Formula; Space group; System; Theory; Remark; Result
4H-SiC; -; pair made of a carbon monovacancy and nitrogen replacing carbon, at the lowest point of the migration energy curve; hybrid DFT (HSE06); "a rival form or path lies close; not checked against measurements"; "relaxation volume in charge state -1 with the Fermi level at the valence band maximum -1.9 Å3; relaxation volume of the defect with charge -1, electron chemical potential at the CBM -2.3 Å3"
o-HfO2; Pca21; pair made of nitrogen replacing oxygen and magnesium replacing hafnium, global-minimum configuration found for each charge state; DFT (r2SCAN); not checked against measurements; "relaxation volume in charge state +3 with the Fermi level at the valence band maximum 6.9 Å3; relaxation volume of the defect with charge +3, electron chemical potential at the CBM 12.2 Å3; gradient of formation energy against tensile biaxial strain, (001) plane, charge +3, p-type limit (E_F at VBM) -99 meV/%; first derivative of the defect formation energy with respect to tensile strain, [100] uniaxial stress, q = +3, Fermi level pinned at the top of the valence band -54 meV/%"
diamond cubic Si; -; pair made of fluorine at an interstitial site and carbon at a substitutional site, global-minimum configuration found for each charge state; DD-r2SCAN; -; "relaxation volume in charge state -1 with the Fermi level at the valence band maximum -17.9 Å3; relaxation volume of the defect with charge -1, electron chemical potential at the CBM -15.2 Å3; lowest (most negative or least positive) strain derivative of the formation energy among defect orientations, (001) biaxial tension, charge state -1, Fermi level at the valence band maximum 139 meV/%; max. slope of formation energy vs. (001) biaxial tensile strain across orientational variants of the defect, q = -1, E_F = VBM 141 meV/%; dE_f/dε for uniaxial stress ∥ [110] (ε > 0 in tension, q = -1, E_F = E_VBM, min. over orientations) 59 meV/%; strain coefficient of the formation energy (tension positive) for uniaxial loading along [110] with free lateral relaxation, most positive over orientations, charge -1, Fermi level at E_V 73 meV/%"